Simulation summary

[PBE] Re₂WS₃Se₃, nanosheet: heat of formation = -0.4 eV/atom
[HSE06] Zn₆Te₅Se in P31m: calculated width of the largest electronic gap close to EF = 2.039 eV, calculated highest occupied to lowest unoccupied eigenvalue gap = 2.039 eV
[PBE] intermetallic HfSn in P2₁3, (001) surface, 5.6-Å-thick slab (remark: doubtful: it includes the strain energy of another functional's geometry): surface energy γ = 1.1 J/m2
[HSE06] magnesium nickel fluoride Mg₃NiF₈ in P2/m, oxygen-for-fluorine substitution (O_F) (site 2 of 4), doped with 12.5% oxygen: calculated highest occupied to lowest unoccupied eigenvalue gap = 2.762 eV, net spin magnetization integrated over the cell = 3 Bohr magnetons, highest spin moment of any atom = 1.793 Bohr magnetons
[PBEsol] Ta2O5 in Pmmn, (010) surface, 19.5 Å film: surface energy γ = 0.8 J/m2
[LDA] gold tungsten sulfide Au₂WS₄ in P-42m, nanosheet, 3 ML: valence band maximum below the vacuum level = 5.3 eV
[optB88-vdW] NbSiC2 in R3m, N substituting for C (next to 3 Nb and 1 Si), 1 in 14 (remark: doubtful: it includes the strain energy of another functional's geometry): substitution energy E_sub = -2.3 eV
[rev-vdW-DF2] Fe2SeTe in P4mm, sheet, 4 layers: mean nearest-neighbor separation = 2.431 Å, thickness d from the bottommost to the topmost atom = 21.82 Å, average spacing between neighboring layers = 6.126 Å
[RPBE] ordered NiGe₀.₅Si₀.₅ in P2₁/m, (010) surface, 5.1-Å-thick slab (remark: doubtful: it includes the strain energy of another functional's geometry): surface energy γ = 1.5 J/m2
[MACE-MPA-0+D3(BJ) (machine-learned potential)] MgSiSb₂ in Pna2₁: heat of formation = 0.0 eV/atom
[PBE+D3] Sb₂Se₃ in Pnma (remark: doubtful: it includes the strain energy of another functional's geometry): heat of formation = -0.3 eV/atom [experimental value: formation enthalpy -0.265 eV/atom (298 K, high-temperature calorimetry)]
[r2SCAN] ordered PbS₀.₆Se₀.₄ in R-3m, (11-20) surface, 6.3-Å-thick slab: mean nearest-neighbor separation = 2.756 Å, film thickness t from the outermost nuclear positions = 4.221 Å, shortest interatomic distance d_min = 2.583 Å